{"compound": "amorphous InGaZnO4 of low density (5.53 g/cm³)", "system": "In atom (neighbours O at 2.05, 2.07, 2.18, 2.19 and 2.23 Å; nearest metal In at 3.14 Å; 2.35 Å from the defect) at an O vacancy (charge +2; the missing O was bonded to 3 In; nearest metals In at 2.3 Å, In at 2.4 Å, In at 3.0 Å, Ga at 3.5 Å and In at 3.6 Å)", "method": "LAK on r²SCAN geometries", "remark": "such values missed their lab check, which had only other elements; a learned potential made the glass; includes a lasting rearrangement of the glass; the sign means little, as η is near 1", "¹¹⁵In C_Q [MHz]": -158, "quadrupolar asymmetry parameter ηQ": 0.92}
{"compound": "amorphous indium gallium zinc oxide with an atomic ratio of In:Ga:Zn = 3:1:1", "system": "In atom (bonded to 5 O; 2.68 Å from the defect) at interstitial H (charge -1; as H on metal; nearest metals Zn at 1.7 Å, In at 1.9 Å, Zn at 2.3 Å, In at 2.7 Å and In at 3.3 Å)", "method": "r2SCAN", "remark": "such values missed their lab check, which had only other elements; a learned potential made the glass; usually not the lowest form at this charge; includes a lasting rearrangement of the glass", "¹¹⁵In C_Q [MHz]": 155, "quadrupolar asymmetry parameter ηQ": 0.81}
{"compound": "amorphous indium gallium zinc oxide with an atomic ratio of In:Ga:Zn = 2:1:2", "system": "In atom (bonded to 5 O at 2.09 to 2.18 Å) (the higher in coupling of 2 such), defect-free, quenched sample 3", "method": "LAK on r²SCAN geometries", "remark": "such values missed their lab check, which had only other elements; a learned potential made the glass", "¹¹⁵In C_Q [MHz]": 292}
{"compound": "non-crystalline In-Zn oxide of metal composition In:Zn = 1:1", "system": "In atom (bonded to 5 O at 2.05 to 2.25 Å), defect-free, quenched sample 2", "method": "r²SCAN with semicore states", "remark": "such values missed their lab check, which had only other elements; a learned potential made the glass", "¹¹⁵In C_Q [MHz]": 80}
{"compound": "amorphous indium gallium zinc oxide with an atomic ratio of In:Ga:Zn = 5:1:3", "system": "In atom (bonded to 6 O; 3.88 Å from the defect) at interstitial H (charge -1; as a hydroxyl; nearest metals Zn at 2.6 Å, In at 2.6 Å, Zn at 3.0 Å, In at 3.0 Å and In at 3.2 Å)", "method": "HSE06 on r²SCAN geometries", "remark": "such values missed their lab check, which had only other elements; a learned potential made the glass; it may ionize in a larger cell; metals trap two of the electrons, and in HSE06 such forms are almost never as stable as charge +1; includes a lasting rearrangement of the glass", "¹¹⁵In C_Q [MHz]": -240}
{"compound": "amorphous indium gallium zinc oxide with an atomic ratio of In:Ga:Zn = 4:2:3", "system": "In atom (bonded to 5 O; 3.13 Å from the defect) at an O vacancy holding one H (charge -1; as H on metal; the missing O was bonded to 2 In and 1 Ga; nearest metals In at 1.9 Å, In at 2.1 Å, Ga at 2.9 Å, In at 3.1 Å and Ga at 3.2 Å)", "method": "LAK on r²SCAN geometries", "remark": "such values missed their lab check, which had only other elements; a learned potential made the glass; it may ionize in a larger cell; metals trap two of the electrons, and in HSE06 such forms are almost never as stable as charge +1; includes a lasting rearrangement of the glass", "¹¹⁵In C_Q [MHz]": 190}
{"compound": "non-crystalline In-Ga oxide of metal composition In:Ga = 1:1", "system": "In atom (bonded to 5 O; 3.96 Å from the defect) at interstitial H (charge -1; as a hydroxyl; nearest metals Ga at 2.6 Å, In at 2.6 Å, In at 2.6 Å, In at 2.7 Å and In at 3.2 Å)", "method": "LAK on r²SCAN geometries", "remark": "such values missed their lab check, which had only other elements; a learned potential made the glass; it may ionize in a larger cell; metals trap two of the electrons, and in HSE06 such forms are almost never as stable as charge +1", "¹¹⁵In C_Q [MHz]": 435}
{"compound": "non-crystalline In-Ga oxide of metal composition In:Ga = 3:1", "system": "In atom (bonded to 6 O; 3.01 Å from the defect) at an O vacancy holding one H (charge -1; as H on metal; the missing O was bonded to 4 In; nearest metals Ga at 1.6 Å, In at 2.2 Å, In at 2.3 Å, In at 2.6 Å and In at 3.7 Å)", "method": "HSE06 on r²SCAN geometries", "remark": "such values missed their lab check, which had only other elements; a learned potential made the glass; it may ionize in a larger cell; metals trap two of the electrons, and in HSE06 such forms are almost never as stable as charge +1", "¹¹⁵In C_Q [MHz]": 231}
{"compound": "amorphous In2O3", "system": "In atom (bonded to 5 O; 2.81 Å from the defect) at interstitial H (charge -1; as H on metal; nearest metals In at 1.9 Å, In at 2.0 Å, In at 2.8 Å, In at 2.8 Å and In at 3.3 Å)", "method": "r2SCAN", "remark": "such values missed their lab check, which had only other elements; a learned potential made the glass; usually not the lowest form at this charge; the sign means little, as η is near 1", "¹¹⁵In C_Q [MHz]": 191, "quadrupolar asymmetry parameter ηQ": 1}
{"compound": "amorphous indium gallium zinc oxide with an atomic ratio of In:Ga:Zn = 3:1:2", "system": "In atom (bonded to 5 O; 3.65 Å from the defect) at interstitial H (charge -1; as a hydroxyl; nearest metals Zn at 2.3 Å, Zn at 2.5 Å, In at 2.6 Å, In at 2.6 Å and In at 2.9 Å)", "method": "r2SCAN", "remark": "such values missed their lab check, which had only other elements; a learned potential made the glass; it may ionize in a larger cell; metals trap two of the electrons, and in HSE06 such forms are almost never as stable as charge +1", "¹¹⁵In C_Q [MHz]": 159, "quadrupolar asymmetry parameter ηQ": 0.59}
{"compound": "amorphous indium gallium zinc oxide with an atomic ratio of In:Ga:Zn = 1:2:1", "system": "In atom (bonded to 6 O; to 5 O without the defect; 2.74 Å from the defect) at an O vacancy holding two H (charge +2; as one H on metal and a hydroxyl; the missing O was bonded to 2 In, 1 Ga and 1 Zn; nearest metals Zn at 2.0 Å, Ga at 2.1 Å, In at 2.5 Å, In at 2.9 Å and Ga at 3.2 Å)", "method": "LAK on r²SCAN geometries", "remark": "such values missed their lab check, which had only other elements; a learned potential made the glass", "¹¹⁵In C_Q [MHz]": -234}
{"compound": "amorphous In-Ga oxide (In:Ga = 2:1)", "system": "In atom (bonded to 6 O at 2.10 to 2.24 Å), defect-free, quenched sample 1", "method": "r²SCAN with semicore states", "remark": "such values missed their lab check, which had only other elements; a learned potential made the glass; the sign means little, as η is near 1", "¹¹⁵In C_Q [MHz]": -127}